[HSE06] Sc2TiAuC in #123, P = 4 GPa (remark: without LO-TO splitting): highest zone-center phonon frequency = 547 cm-1
[PBEsol] Y2Pt2Ag in #71 (remark: without LO-TO splitting): highest zone-center phonon frequency = 196 cm-1
[PBEsol] MgScSe2 in #123 (remark: without LO-TO splitting): highest zone-center phonon frequency = 241 cm-1
[PBEsol] MgHfO3 in #148, using the CdHfO3 cell parameters (remark: without LO-TO splitting): highest zone-center phonon frequency = 594 cm-1
[MACE-MPA-0 (machine-learned potential)] Ti2N in Cmcm (remark: without LO-TO splitting): highest zone-center phonon frequency = 514 cm-1
[PET-OMAD-S (machine-learned potential)] BaTl2Te4 in Cccm (remark: without LO-TO splitting): highest zone-center phonon frequency = 151 cm-1
[PBEsol] CrCo5 in #189 (remark: doubtful; without LO-TO splitting): highest zone-center phonon frequency = 320 cm-1
[r2SCAN] MgZn4S4Se in #160 (remark: without LO-TO splitting): highest zone-center phonon frequency = 394 cm-1
[r2SCAN] wolframite-type GaTaO4, -1% axial strain in the [100] direction (remark: without LO-TO splitting): highest zone-center phonon frequency = 846 cm-1
[LDA] WAl in #123 (remark: without LO-TO splitting): highest zone-center phonon frequency = 337 cm-1
[PBEsol] FeB2 in #194 (remark: without LO-TO splitting): highest zone-center phonon frequency = 772 cm-1
[r2SCAN] Ag2Au in #139, (001) plane strained biaxially by +1% (remark: without LO-TO splitting): highest zone-center phonon frequency = 151 cm-1